Calculated properties

Within r2SCAN ΔSCF on r2SCAN+rVV10 geometries, a surface Ru atom (bonded to O and 9 Ru, and to 2 C and Cr of the adsorbate; 0.9 Å below the adsorbate-free surface's top heavy atom; one of 3 alike) beside intact adsorbed Cr(CO)6 on Ru(0001), with a quarter layer of O in hcp hollows (2×2) (coverage 0.99 per nm²) (remark: its lab check passed, but had no case like this; at best metastable, as a reacted form is lower) is found to have a core-level Ru 3d5/2 binding energy (from the Fermi level, calibrated to one measured line) of 280.19 eV, a core-level Ru 3d5/2 binding-energy shift (relative to the substrate's own line) of 0.19 eV, an initial-state part of the Ru 3d5/2 shift (relative to the substrate's own line) of 0.23 eV and a final-state (screening) part of the Ru 3d5/2 shift (relative to the substrate's own line) of -0.04 eV.